Calculated properties

rev-vdW-DF2 on r2SCAN+rVV10 geometries predicts that the reaction S-S + HBr → S-Br + H-S of one molecule with one S-S bond in a-GeS₂ (at one 2.06 Å bond picked as typical, with the attacked S bonded to 1 S and 1 Ge, and the leaving S to 1 S and 1 Ge at an angle of 94° to the bond) (remark: not checked against measurements; a learned potential made the glass) has an insertion energy of the intact molecule from the gas phase to a site beside the bond in the empty glass of -0.42 eV.
ωB97X-D3(BJ) gives gaseous SiHF2CH3 an electric dipole magnitude of 2.20 D.